{"compound": "clean Cu(111) vs. amorphous TiO2 with 4.1 OH/nm²", "system": "initial uptake of HfCl4 after the inhibitor (dimethylamino)trimethylsilane (100 Pa; a full layer wherever it stays), under 10 Pa of precursor", "method": "transition-state theory on optB88-vdW//r2SCAN+rVV10 (no better than guessing on published processes)", "remark": "r2SCAN+rVV10 missed its lab check on sticking probabilities; first steps on ideal surfaces, not a film's selectivity; one patch of a glass that a learned potential made; the limits are for a further step that takes 1 s or no time; this approach missed its lab check on selectivity; uptake on TiO2 is rough", "lower limit of log10 of the uptake rate on Cu(111) over that on TiO2 (150 °C)": -3.3, "lower limit of log10 of the uptake rate on Cu(111) over that on TiO2 (250 °C)": -4.9, "lower limit of log10 of the uptake rate on Cu(111) over that on TiO2 (350 °C)": -5.9, "upper limit of log10 of the uptake rate on Cu(111) over that on TiO2 (150 °C)": 4.8, "upper limit of log10 of the uptake rate on Cu(111) over that on TiO2 (250 °C)": 4.7, "upper limit of log10 of the uptake rate on Cu(111) over that on TiO2 (350 °C)": 4.6}